Calculated properties

formula, space group, functional, B0 [GPa]
orthorhombic WTiO4, "Imm2, #44", PET-OMat-S (machine-learned potential), 114